Crystal; Symmetry; System; Functional; CBM depth below vacuum [eV]
zirconium titanate (100); #113; film 9.4 angstroms in thickness; DFT-LDA; 4.81